DFT results

KAlGe (space group P4/nmm)
functional: phonons alone in r2SCAN, at 300 K
electron λ_mfp (300 K, r2SCAN): 7.8 nm

Ti2GeC MAX phase (space group P63/mmc)
functional: phonons alone in r2SCAN, at 300 K
electron λ_mfp (300 K, r2SCAN): 7.5 nm